Computed values

W2HfS5Te (space group P3m1) by rVV10 → formation energy -0.86 eV per atom
GaSF (space group P3m1), at 1 GPa by HSE06+D3 → lattice constant a 3.628 Å, lattice constant c 4.983 Å, density 3.532 g/cm³, mean distance to the nearest neighbour 1.934 Å, change in volume -3.118 %
orthorhombic IrTiSi (space group Pnma), under uniaxial strain of +1% in the [001] direction by PBEsol → volume 14.3 Å³ per atom
rhombohedral SnCd4Se5 (space group R-3m) by MACE-MPA-0 (machine-learned potential) → shear modulus (Hill average) 22.05 GPa, Young's modulus (Hill average) 58.27 GPa, elastic constant C11 82.07 GPa, elastic constant C12 40.16 GPa, elastic constant C13 40.39 GPa, elastic constant C33 82.91 GPa
VPd6Au2 (space group C2/m) by HSE12s (remark: doubtful) → volume 15.7 Å³ per atom
rhombohedral potassium hexafluoroantimonate (space group R-3) by PBEsol → elastic constant C33 24.68 GPa, elastic constant C44 6.50 GPa, Poisson's ratio (Hill average) 0.295, longitudinal speed of sound in a polycrystal 2.471 km/s, transverse speed of sound in a polycrystal 1.332 km/s, elastic Debye temperature 177.0 K
orthorhombic Ni3CoPt4Mn (space group Imm2), under biaxial strain of +2% in the (001) plane by MACE-MPA-0 (machine-learned potential) → energy relative to the unstrained cell 11.28 meV/atom, mean in-plane stress, positive in tension 6.547 GPa
tetragonal CuNi6Pt (space group P4/mmm) by r²SCAN → formation energy -0.02 eV per atom
LaYSbBi (space group R3m), +2% uniaxial strain along [11-20] by WC → density of states within about 0.2 eV of the Fermi level 0.160 states/eV per atom, mean Fermi velocity 5.857 10⁵ m/s
orthorhombic InScTe3 (space group Cmc21) by rev-vdW-DF2 → formation energy -0.73 eV per atom
triclinic Cu2AgCo9 (space group P-1), under biaxial strain of -1.5% in the (001) plane by HSE06 → magnetic moment 1.49 μB per atom
orthorhombic Cu2Pb3O5 (space group Immm) by r²SCAN → density 9.456 g/cm³, mean distance to the nearest neighbour 2.137 Å, lattice constant a 3.507 Å, lattice constant b 3.963 Å, lattice constant c 20.94 Å, mean distance from the Pb site to its first shell of neighbours 2.642 Å
rhombohedral LiBa2O2F (space group R-3m) by r²SCAN → volume 21.5 Å³ per atom
orthorhombic AlGaIn2N4 (space group Imm2), under biaxial strain of +2% in the (001) plane by GFN1-xTB (tight binding) → energy relative to the unstrained cell 3.319 meV/atom, mean in-plane stress, positive in tension 1.723 GPa
Fe2Mn (space group Cmcm) by LDA → volume 9.7 Å³ per atom
tetragonal Ga4C2SSe (space group I-4), with the lattice vectors of Al4C2SSe by r²SCAN → bulk modulus 129 GPa
cubic silicon tetrachloride (space group I-43m) by GW (G₀W₀@HSE06) → calculated band gap 9.59 eV
rhombohedral cadmium metastannate (space group R32), with the lattice vectors of ZnSnO3 by PBEsol → lowest optical phonon at the zone centre (negative if imaginary) 91.15 cm⁻¹
tetragonal UAsTe (space group P4/nmm), under biaxial strain of +4.5% in the (001) plane by HISS (remark: doubtful: the run may have ended in a false, metastable or unconverged electronic or spin state) → density of states within about 0.2 eV of the Fermi level 0.269 states/eV per atom, spin polarisation near the Fermi level 40.13 %, largest spin moment on one atom 2.035 μB, energy relative to the unstrained cell 64.58 meV/atom, mean in-plane stress, positive in tension 5.498 GPa; vs measured: unstrained UAsTe (UGeTe type, I4/mmm): ordered moment = 1.6 μB (for U)
hexagonal In3Pd2Y3 (space group P-62m), under biaxial strain of -1.6% in the (0001) plane by HSEsol → calculated band gap 0.00 eV
cubic YPo (space group Fm-3m) by HSE06 → calculated band gap 0.00 eV
tetragonal LuBaTe2F (space group P4/mmm) by LDA → volume 28.6 Å³ per atom
tetragonal Cu3Pd5 (space group I4mm) by PET-MAD-S 1.6 (machine-learned potential) → volume 13.7 Å³ per atom
tetragonal PdPt5V4 (space group P4/mmm) by r²SCAN → density of states within about 0.2 eV of the Fermi level 0.693 states/eV per atom
monoclinic TaYN2O (space group P21/c) by MACE-MPA-0 (machine-learned potential) → shear modulus (Hill average) 77.19 GPa, Young's modulus (Hill average) 202.5 GPa, Poisson's ratio (Hill average) 0.312, longitudinal speed of sound in a polycrystal 5.894 km/s, transverse speed of sound in a polycrystal 3.084 km/s, elastic Debye temperature 438.6 K
trigonal NiCo8MoTa2 (space group P3m1) by PBEsol → formation energy -0.12 eV per atom
monoclinic Mg2Ge3ZnS6 (space group P2/m), pressure: 6 GPa by r²SCAN → longest distance from S to its first shell of neighbours 2.598 Å, change in volume -6.696 %
pre-perovskite lead titanate (space group I4/m) by MACE-MPA-0 (machine-learned potential) → formation energy -2.47 eV per atom; vs measured: PbTiO3 (macedonite, P4mm): formation enthalpy = -1198.7 kJ/mol (298.15 K)
CrIr4 (space group I4/m) by PBEsol → volume 13.5 Å³ per atom
Ce3Ni2B2N3 (space group I4/mmm), +1% biaxial strain in the (001) plane by SOGGA11 → density of states within about 0.2 eV of the Fermi level 1.145 states/eV per atom
rock-salt SnTe (space group Fm-3m) by r²SCAN → density 6.330 g/cm³, mean distance to the nearest neighbour 3.185 Å, lattice constant a 6.370 Å, shortest distance from Sn to another atom 3.185 Å; vs measured: density = 6.45 g/cm³ (cubic), a = 6.313 Å (fcc, 298 K)
monoclinic SnHfSr2O6 (space group C2/m), pressure: 10 GPa by vdW-DF2 → calculated smallest direct gap 4.074 eV